Relaxed structures from a DFT study of Mn on Ga's site next to interstitial H in GaN (P63mc)

They can include metastable forms and reference structures, such as a clean host or a free molecule. Learned potentials proposed many of the starting structures, and made any amorphous part.

A periodic cell (Ga77HMnN78, net moment 5 μB), relaxed in HSE06:
157
Lattice="11.1438 -2.7574 5.1846 -1.592 -8.2721 10.3692 6.3679 -5.5148 -10.3692" pbc="T T T"
N 7.959 -6.434 -8.415
Ga 6.365 -7.347 -7.781
N 9.541 -7.355 -5.825
N 12.703 -7.353 -5.825
N 6.365 -7.344 -5.827
N 4.765 -4.603 -5.789
Ga 6.38 -9.183 -5.203
Ga 4.772 -6.443 -5.17
Ga 7.958 -6.441 -5.172
Ga 11.129 -6.434 -5.187
N 6.394 -9.172 -3.258
N 9.556 -9.19 -3.232
N 12.736 -9.19 -3.235
N 15.915 -9.19 -3.233
N 4.776 -6.441 -3.22
N 7.964 -6.431 -3.224
N 11.139 -6.434 -3.233
N 3.183 -3.684 -3.222
N 6.367 -3.679 -3.225
Ga 7.965 -10.109 -2.595
Ga 11.146 -10.11 -2.595
Ga 14.324 -10.114 -2.599
Ga 4.778 -10.02 -2.643
Ga 9.553 -7.354 -2.589
Ga 12.727 -7.353 -2.596
Ga 6.376 -7.345 -2.582
Ga 4.777 -4.601 -2.587
Ga 7.962 -4.593 -2.593
Ga 15.863 -7.385 -2.541
N 6.509 -12.947 -0.704
Mn 4.777 -11.95 -0.704
N 4.777 -9.951 -0.704
N 7.961 -10.112 -0.64
N 11.147 -10.107 -0.64
N 14.327 -10.105 -0.645
N 9.555 -7.353 -0.636
N 12.736 -7.351 -0.64
N 3.166 -7.328 -0.634
N 6.386 -7.332 -0.634
N 4.782 -4.602 -0.636
N 7.963 -4.591 -0.643
N 11.147 -4.602 -0.648
N 3.198 -1.864 -0.635
Ga 7.977 -11.958 -0.007
Ga 11.156 -11.945 0.001
Ga 14.323 -11.941 -0.017
Ga 3.184 -9.175 -0.008
Ga 6.37 -9.177 -0.005
Ga 9.551 -9.193 -0.001
Ga 12.735 -9.188 -0.001
Ga 4.778 -6.438 -0.004
Ga 7.968 -6.426 0.001
Ga 11.144 -6.437 0.001
Ga 14.32 -6.434 0.014
Ga 3.19 -3.689 -0.001
Ga 6.37 -3.678 -0.001
Ga 9.555 -3.685 -0.017
Ga 1.606 -0.928 -0.008
H 4.773 -11.946 1.201
N 14.305 -11.928 1.928
N 9.546 -3.706 1.928
N 9.542 -14.704 1.951
N 7.961 -11.95 1.956
N 11.145 -11.945 1.956
N 3.186 -9.191 1.953
N 6.366 -9.194 1.957
N 9.548 -9.194 1.954
N 12.729 -9.185 1.952
N 1.586 -6.433 1.958
N 4.777 -6.437 1.953
N 7.96 -6.44 1.954
N 11.141 -6.437 1.954
N 3.186 -3.681 1.952
N 6.368 -3.678 1.954
N 4.774 -11.95 2.211
Ga 6.422 -12.899 2.644
Ga 9.558 -12.867 2.592
Ga 12.735 -12.866 2.591
Ga 7.959 -10.112 2.595
Ga 11.141 -10.108 2.593
Ga 14.317 -10.099 2.6
Ga 4.775 -10.049 2.647
Ga 6.371 -7.352 2.592
Ga 9.551 -7.356 2.593
Ga 12.731 -7.352 2.598
Ga 3.182 -7.349 2.586
Ga 1.592 -4.592 2.585
Ga 4.777 -4.599 2.59
Ga 7.954 -4.607 2.595
Ga 11.143 -4.598 2.59
Ga 3.182 -1.846 2.589
Ga 6.352 -1.838 2.592
N 14.188 -15.703 4.479
N 9.551 -12.865 4.549
N 12.736 -12.868 4.545
N 1.599 -10.115 4.542
N 11.14 -10.11 4.548
N 3.188 -7.356 4.538
N 6.366 -7.362 4.548
N 9.552 -7.357 4.548
N 1.597 -4.592 4.534
N 4.773 -4.599 4.544
N 7.944 -4.622 4.547
N 11.142 -4.592 4.544
N 6.38 -12.872 4.582
N 4.775 -10.1 4.584
N 7.958 -10.111 4.551
N 12.729 -7.347 4.55
Ga 12.717 -14.716 5.175
Ga 4.774 -11.951 5.195
Ga 7.969 -11.943 5.201
Ga 11.147 -11.949 5.183
Ga 3.177 -9.185 5.199
Ga 6.373 -9.191 5.202
Ga 9.551 -9.192 5.187
Ga 12.725 -9.182 5.187
Ga 1.604 -6.427 5.165
Ga 4.777 -6.436 5.18
Ga 7.956 -6.446 5.185
Ga 11.139 -6.428 5.184
Ga 3.187 -3.677 5.182
Ga 6.365 -3.678 5.177
Ga 9.535 -3.684 5.174
N 12.732 -14.709 7.137
N 11.148 -11.948 7.14
N 3.18 -9.189 7.147
N 9.553 -9.191 7.143
N 1.623 -6.423 7.111
N 4.784 -6.432 7.133
N 7.964 -6.439 7.141
N 11.141 -6.429 7.14
N 7.965 -11.942 7.151
N 6.372 -9.193 7.152
Ga 0.08 -7.398 7.725
Ga 9.555 -12.87 7.772
Ga 12.74 -12.871 7.773
Ga 1.597 -10.123 7.786
Ga 4.774 -10.112 7.777
Ga 7.966 -10.106 7.789
Ga 11.142 -10.111 7.782
Ga 6.37 -7.351 7.774
Ga 9.555 -7.355 7.781
Ga 3.2 -7.35 7.782
N 4.775 -10.114 9.727
N 7.967 -10.105 9.747
N 11.143 -10.11 9.742
N 3.216 -7.351 9.733
N 9.557 -7.354 9.742
N 6.373 -7.349 9.721
Ga 11.147 -11.962 10.352
Ga 3.183 -9.191 10.364
Ga 6.358 -9.185 10.351
Ga 9.556 -9.189 10.392
N 11.15 -11.98 12.297
N 6.337 -9.18 12.296
N 9.553 -9.191 12.385
Ga 7.881 -10.154 12.909

A periodic cell (Ga77HMnN78, charge +2, net moment 3 μB), relaxed in HSE06:
157
Lattice="11.1438 -2.7574 5.1846 -1.592 -8.2721 10.3692 6.3679 -5.5148 -10.3692" pbc="T T T"
N 7.958 -6.423 -8.415
Ga 6.367 -7.35 -7.77
N 9.557 -7.352 -5.825
N 12.755 -7.351 -5.829
N 6.371 -7.343 -5.825
N 4.769 -4.601 -5.786
Ga 6.385 -9.181 -5.214
Ga 4.774 -6.441 -5.169
Ga 7.968 -6.44 -5.168
Ga 11.145 -6.433 -5.185
N 6.39 -9.177 -3.254
N 9.555 -9.191 -3.234
N 12.737 -9.189 -3.235
N 15.921 -9.181 -3.234
N 4.775 -6.442 -3.22
N 7.964 -6.436 -3.221
N 11.147 -6.437 -3.235
N 3.181 -3.682 -3.219
N 6.366 -3.679 -3.22
Ga 4.775 -10.024 -2.725
Ga 7.972 -10.104 -2.604
Ga 11.146 -10.109 -2.596
Ga 14.321 -10.11 -2.595
Ga 9.556 -7.354 -2.592
Ga 12.728 -7.357 -2.59
Ga 6.374 -7.341 -2.591
Ga 4.776 -4.599 -2.589
Ga 7.959 -4.596 -2.593
Ga 15.874 -7.379 -2.528
Mn 4.775 -11.951 -0.806
N 6.335 -12.849 -0.702
N 4.776 -10.151 -0.702
N 7.953 -10.114 -0.644
N 11.14 -10.11 -0.641
N 14.328 -10.103 -0.645
N 3.189 -7.371 -0.638
N 6.358 -7.375 -0.637
N 9.548 -7.357 -0.638
N 12.736 -7.353 -0.639
N 4.772 -4.6 -0.637
N 7.949 -4.606 -0.641
N 11.144 -4.606 -0.646
N 3.17 -1.824 -0.638
Ga 7.983 -11.921 0.023
Ga 11.136 -11.942 -0.002
Ga 14.309 -11.937 -0.03
Ga 6.403 -9.185 0.024
Ga 9.56 -9.187 0.002
Ga 12.733 -9.189 -0.002
Ga 4.774 -6.435 0.003
Ga 7.959 -6.441 -0.001
Ga 11.142 -6.442 -0.001
Ga 14.32 -6.437 0.017
Ga 3.183 -3.68 -0.001
Ga 6.362 -3.679 -0.003
Ga 9.547 -3.701 -0.03
Ga 1.58 -0.954 0.021
H 4.777 -11.944 1.179
N 14.303 -11.933 1.931
N 3.185 -3.674 1.949
N 9.546 -3.707 1.931
N 9.544 -14.703 1.954
N 7.95 -11.951 1.957
N 11.137 -11.947 1.952
N 3.193 -9.199 1.953
N 6.361 -9.199 1.957
N 9.544 -9.197 1.954
N 12.729 -9.19 1.954
N 1.593 -6.436 1.955
N 4.777 -6.436 1.953
N 7.956 -6.443 1.952
N 11.14 -6.44 1.954
N 6.367 -3.677 1.952
N 4.776 -11.949 2.189
Ga 9.555 -12.869 2.597
Ga 12.723 -12.862 2.58
Ga 7.961 -10.109 2.609
Ga 11.139 -10.108 2.593
Ga 14.317 -10.096 2.59
Ga 9.549 -7.358 2.593
Ga 12.731 -7.355 2.595
Ga 3.187 -7.347 2.59
Ga 6.367 -7.348 2.597
Ga 1.596 -4.593 2.581
Ga 4.775 -4.596 2.589
Ga 7.947 -4.611 2.584
Ga 11.142 -4.61 2.581
Ga 3.187 -1.845 2.594
Ga 6.349 -1.843 2.585
Ga 6.413 -12.893 2.659
Ga 4.777 -10.059 2.66
N 14.357 -15.606 4.481
N 9.555 -12.867 4.549
N 12.741 -12.871 4.54
N 1.601 -10.117 4.545
N 11.145 -10.111 4.548
N 3.192 -7.356 4.539
N 6.375 -7.35 4.549
N 9.553 -7.352 4.547
N 12.736 -7.356 4.549
N 1.601 -4.59 4.534
N 4.783 -4.593 4.542
N 7.972 -4.58 4.542
N 11.144 -4.59 4.54
N 6.38 -12.871 4.586
N 4.78 -10.099 4.587
N 7.961 -10.11 4.556
Ga 12.709 -14.681 5.203
Ga 4.777 -11.949 5.205
Ga 7.969 -11.944 5.207
Ga 11.137 -11.942 5.188
Ga 14.293 -11.941 5.204
Ga 3.181 -9.186 5.2
Ga 6.378 -9.184 5.206
Ga 9.554 -9.19 5.19
Ga 12.733 -9.193 5.186
Ga 1.611 -6.425 5.153
Ga 4.781 -6.431 5.181
Ga 7.965 -6.434 5.185
Ga 11.144 -6.446 5.186
Ga 3.193 -3.675 5.18
Ga 6.369 -3.676 5.184
Ga 9.561 -3.711 5.202
N 12.744 -14.711 7.136
N 11.152 -11.952 7.141
N 3.178 -9.189 7.148
N 9.555 -9.191 7.149
N 1.617 -6.423 7.114
N 4.779 -6.431 7.134
N 7.964 -6.431 7.139
N 11.143 -6.426 7.14
N 7.965 -11.946 7.155
N 6.371 -9.191 7.155
Ga 0.076 -7.397 7.644
Ga 9.556 -12.874 7.771
Ga 12.739 -12.87 7.784
Ga 1.6 -10.124 7.777
Ga 4.773 -10.112 7.775
Ga 7.962 -10.109 7.783
Ga 11.146 -10.112 7.775
Ga 3.201 -7.353 7.773
Ga 9.553 -7.351 7.775
Ga 6.368 -7.348 7.768
N 4.761 -10.112 9.728
N 11.146 -10.112 9.746
N 9.551 -7.351 9.746
N 3.161 -7.35 9.73
N 6.354 -7.348 9.722
N 7.956 -10.112 9.752
Ga 11.145 -11.97 10.341
Ga 6.345 -9.184 10.339
Ga 9.551 -9.192 10.338
Ga 3.178 -9.19 10.371
N 11.146 -11.978 12.301
N 6.339 -9.181 12.299
N 9.551 -9.193 12.385
Ga 7.881 -10.156 12.826

A periodic cell (Ga77HMnN78, charge +1, net moment 4 μB), relaxed in HSE06:
157
Lattice="11.1438 -2.7574 5.1846 -1.592 -8.2721 10.3692 6.3679 -5.5148 -10.3692" pbc="T T T"
N 7.957 -6.421 -8.422
Ga 6.365 -7.344 -7.78
N 9.54 -7.352 -5.829
N 12.705 -7.353 -5.831
N 6.364 -7.347 -5.829
N 4.767 -4.601 -5.795
Ga 6.379 -9.186 -5.205
Ga 4.773 -6.441 -5.172
Ga 7.956 -6.439 -5.174
Ga 11.124 -6.431 -5.188
N 6.383 -9.189 -3.248
N 9.556 -9.189 -3.237
N 12.736 -9.188 -3.237
N 15.917 -9.178 -3.239
N 4.775 -6.445 -3.222
N 7.958 -6.439 -3.225
N 11.138 -6.434 -3.235
N 3.184 -3.685 -3.223
N 6.365 -3.681 -3.225
Ga 4.777 -10.058 -2.663
Ga 7.972 -10.108 -2.6
Ga 11.147 -10.108 -2.597
Ga 14.323 -10.109 -2.598
Ga 6.371 -7.354 -2.588
Ga 9.552 -7.354 -2.592
Ga 12.723 -7.354 -2.593
Ga 4.776 -4.604 -2.59
Ga 7.958 -4.599 -2.595
Ga 15.866 -7.373 -2.544
N 6.478 -12.869 -0.715
Mn 4.779 -12.055 -0.734
N 4.773 -10.143 -0.676
N 7.968 -10.115 -0.644
N 11.148 -10.107 -0.642
N 14.329 -10.107 -0.645
N 3.184 -7.375 -0.635
N 6.362 -7.382 -0.635
N 9.551 -7.355 -0.639
N 12.735 -7.352 -0.639
N 4.774 -4.608 -0.638
N 7.951 -4.61 -0.644
N 11.144 -4.604 -0.648
N 3.184 -1.839 -0.639
Ga 8.011 -11.94 0.003
Ga 11.159 -11.942 -0.002
Ga 14.324 -11.944 -0.018
Ga 6.376 -9.22 0.005
Ga 9.559 -9.189 -0.001
Ga 12.737 -9.189 -0.002
Ga 4.775 -6.447 -0.001
Ga 7.955 -6.448 -0.003
Ga 11.142 -6.439 -0.001
Ga 14.321 -6.435 0.013
Ga 3.186 -3.683 -0.004
Ga 6.364 -3.684 -0.005
Ga 9.546 -3.699 -0.025
Ga 1.602 -0.923 0.001
H 4.77 -11.827 1.192
N 9.538 -14.701 1.948
N 14.314 -11.944 1.939
N 3.184 -3.675 1.947
N 6.364 -3.678 1.949
N 9.541 -3.706 1.928
N 7.962 -11.947 1.953
N 11.143 -11.943 1.952
N 3.19 -9.199 1.952
N 6.362 -9.2 1.957
N 9.548 -9.192 1.953
N 12.734 -9.191 1.954
N 1.59 -6.433 1.953
N 4.777 -6.438 1.951
N 7.957 -6.443 1.95
N 11.142 -6.435 1.954
N 4.773 -11.936 2.196
Ga 6.417 -12.887 2.641
Ga 9.558 -12.866 2.594
Ga 12.726 -12.865 2.586
Ga 7.962 -10.109 2.601
Ga 11.141 -10.107 2.592
Ga 14.32 -10.107 2.595
Ga 3.183 -7.35 2.582
Ga 6.369 -7.353 2.591
Ga 9.551 -7.354 2.591
Ga 12.732 -7.355 2.594
Ga 1.593 -4.59 2.579
Ga 4.773 -4.599 2.586
Ga 7.946 -4.61 2.585
Ga 11.142 -4.599 2.581
Ga 3.181 -1.841 2.588
Ga 6.342 -1.841 2.585
Ga 4.776 -10.042 2.672
N 14.221 -15.618 4.47
N 9.548 -12.863 4.548
N 12.725 -12.869 4.541
N 1.601 -10.116 4.542
N 11.142 -10.107 4.546
N 3.192 -7.357 4.533
N 6.374 -7.352 4.545
N 12.734 -7.353 4.548
N 9.555 -7.346 4.545
N 1.597 -4.589 4.53
N 4.775 -4.597 4.539
N 7.958 -4.59 4.54
N 11.144 -4.571 4.54
N 6.376 -12.869 4.576
N 4.779 -10.094 4.597
N 7.961 -10.106 4.553
Ga 12.682 -14.696 5.184
Ga 14.317 -11.973 5.186
Ga 4.774 -11.949 5.198
Ga 7.965 -11.941 5.201
Ga 11.137 -11.941 5.184
Ga 3.176 -9.183 5.2
Ga 6.38 -9.182 5.207
Ga 9.554 -9.185 5.187
Ga 12.735 -9.195 5.183
Ga 1.611 -6.424 5.152
Ga 4.781 -6.433 5.177
Ga 7.963 -6.431 5.183
Ga 11.144 -6.427 5.181
Ga 3.187 -3.675 5.178
Ga 6.36 -3.674 5.178
Ga 9.541 -3.676 5.183
N 12.729 -14.707 7.134
N 11.147 -11.948 7.14
N 3.18 -9.189 7.147
N 9.554 -9.189 7.144
N 1.633 -6.42 7.102
N 4.788 -6.43 7.129
N 7.968 -6.43 7.137
N 11.142 -6.423 7.136
N 7.96 -11.945 7.151
N 6.373 -9.19 7.155
Ga 0.099 -7.395 7.677
Ga 9.553 -12.871 7.77
Ga 12.736 -12.869 7.777
Ga 1.6 -10.125 7.778
Ga 4.775 -10.114 7.772
Ga 7.965 -10.108 7.785
Ga 11.144 -10.109 7.776
Ga 3.21 -7.35 7.775
Ga 9.556 -7.351 7.777
Ga 6.374 -7.346 7.77
N 4.768 -10.119 9.723
N 7.96 -10.114 9.748
N 11.147 -10.112 9.741
N 3.214 -7.353 9.727
N 9.556 -7.36 9.744
N 6.374 -7.348 9.72
Ga 11.146 -11.966 10.344
Ga 6.35 -9.185 10.338
Ga 3.186 -9.19 10.363
Ga 9.554 -9.199 10.367
N 11.152 -11.978 12.297
N 6.326 -9.178 12.288
N 9.553 -9.215 12.387
Ga 7.863 -10.151 12.86

A periodic cell (Ga77HMnN78, charge +1, net moment 4 μB), relaxed in HSE06:
157
Lattice="11.1438 -2.7574 5.1846 -1.592 -8.2721 10.3692 6.3679 -5.5148 -10.3692" pbc="T T T"
N 7.964 -6.438 -8.415
Ga 6.368 -7.351 -7.775
N 9.559 -7.354 -5.822
N 6.37 -7.343 -5.825
N 12.758 -7.345 -5.824
N 4.764 -4.604 -5.775
Ga 6.383 -9.182 -5.209
Ga 4.773 -6.446 -5.166
Ga 7.967 -6.441 -5.171
Ga 11.151 -6.434 -5.187
N 6.388 -9.172 -3.256
N 9.552 -9.194 -3.232
N 12.736 -9.189 -3.234
N 15.922 -9.182 -3.232
N 4.774 -6.443 -3.219
N 7.964 -6.433 -3.223
N 11.143 -6.436 -3.235
N 3.181 -3.688 -3.22
N 6.368 -3.679 -3.221
Ga 4.762 -10.006 -2.691
Ga 7.963 -10.111 -2.602
Ga 11.145 -10.11 -2.596
Ga 14.325 -10.11 -2.601
Ga 9.554 -7.356 -2.592
Ga 12.729 -7.353 -2.596
Ga 6.375 -7.342 -2.588
Ga 4.778 -4.601 -2.588
Ga 7.962 -4.595 -2.59
Ga 15.86 -7.387 -2.514
N 6.417 -12.962 -0.711
Mn 4.864 -11.897 -0.733
N 4.721 -10.018 -0.713
N 7.937 -10.126 -0.643
N 11.136 -10.111 -0.642
N 14.325 -10.101 -0.648
N 6.366 -7.358 -0.636
N 9.546 -7.361 -0.639
N 12.733 -7.352 -0.642
N 3.167 -7.328 -0.638
N 4.784 -4.602 -0.637
N 7.959 -4.6 -0.638
N 11.142 -4.606 -0.647
N 3.199 -1.862 -0.637
Ga 7.965 -11.958 0.004
Ga 11.139 -11.946 -0.002
Ga 14.31 -11.936 -0.029
Ga 6.365 -9.184 0.005
Ga 9.543 -9.198 -0.003
Ga 12.728 -9.189 -0.005
Ga 4.773 -6.434 0
Ga 7.96 -6.436 0.001
Ga 11.138 -6.443 -0.002
Ga 14.316 -6.436 0.019
Ga 3.191 -3.694 0
Ga 6.37 -3.679 0
Ga 9.553 -3.689 -0.016
Ga 1.609 -0.969 0.004
H 4.677 -12.009 1.193
N 14.293 -11.921 1.921
N 12.722 -9.186 1.949
N 9.554 -3.692 1.94
N 9.55 -14.707 1.955
N 7.949 -11.957 1.951
N 11.135 -11.947 1.951
N 3.184 -9.189 1.951
N 6.357 -9.197 1.952
N 9.538 -9.198 1.951
N 1.587 -6.434 1.957
N 4.777 -6.436 1.953
N 7.958 -6.437 1.955
N 11.136 -6.44 1.952
N 3.188 -3.682 1.953
N 6.372 -3.676 1.955
N 4.765 -11.956 2.198
Ga 6.411 -12.903 2.644
Ga 9.553 -12.87 2.593
Ga 12.725 -12.859 2.586
Ga 4.768 -10.057 2.644
Ga 7.953 -10.115 2.597
Ga 11.134 -10.108 2.591
Ga 14.31 -10.09 2.594
Ga 9.547 -7.36 2.592
Ga 12.727 -7.354 2.597
Ga 3.182 -7.345 2.589
Ga 6.368 -7.35 2.594
Ga 1.594 -4.593 2.585
Ga 4.78 -4.597 2.591
Ga 7.957 -4.602 2.592
Ga 11.144 -4.609 2.587
Ga 3.19 -1.849 2.594
Ga 6.363 -1.839 2.591
N 14.353 -15.61 4.508
N 9.55 -12.867 4.547
N 12.732 -12.858 4.542
N 1.601 -10.118 4.542
N 7.956 -10.112 4.549
N 11.137 -10.108 4.546
N 3.193 -7.355 4.54
N 6.375 -7.35 4.547
N 9.55 -7.355 4.546
N 12.73 -7.348 4.55
N 1.601 -4.591 4.536
N 4.786 -4.593 4.545
N 7.978 -4.581 4.547
N 11.149 -4.6 4.543
N 6.377 -12.873 4.578
N 4.778 -10.101 4.578
Ga 12.751 -14.687 5.187
Ga 4.776 -11.95 5.201
Ga 7.965 -11.945 5.201
Ga 11.136 -11.943 5.185
Ga 14.294 -11.91 5.187
Ga 3.18 -9.187 5.197
Ga 6.375 -9.185 5.2
Ga 9.547 -9.191 5.186
Ga 12.72 -9.181 5.187
Ga 1.609 -6.428 5.16
Ga 4.782 -6.432 5.18
Ga 7.966 -6.428 5.183
Ga 11.139 -6.439 5.186
Ga 3.193 -3.677 5.182
Ga 6.377 -3.671 5.182
Ga 9.576 -3.671 5.186
N 12.742 -14.709 7.138
N 11.146 -11.95 7.141
N 3.182 -9.193 7.146
N 9.552 -9.19 7.144
N 1.62 -6.43 7.113
N 4.782 -6.433 7.134
N 7.964 -6.433 7.139
N 11.142 -6.43 7.141
N 7.963 -11.944 7.151
N 6.373 -9.192 7.15
Ga 0.083 -7.417 7.679
Ga 9.552 -12.873 7.772
Ga 12.738 -12.869 7.777
Ga 1.603 -10.13 7.782
Ga 4.778 -10.113 7.778
Ga 7.965 -10.108 7.787
Ga 11.142 -10.111 7.778
Ga 3.202 -7.355 7.775
Ga 6.37 -7.35 7.769
Ga 9.553 -7.353 7.778
N 4.777 -10.113 9.73
N 11.146 -10.113 9.744
N 3.18 -7.357 9.73
N 6.359 -7.35 9.721
N 9.552 -7.351 9.743
N 7.968 -10.107 9.751
Ga 11.146 -11.971 10.342
Ga 3.186 -9.199 10.369
Ga 6.36 -9.185 10.353
Ga 9.56 -9.188 10.369
N 11.151 -11.992 12.291
N 6.355 -9.181 12.309
N 9.57 -9.181 12.389
Ga 7.912 -10.138 12.891
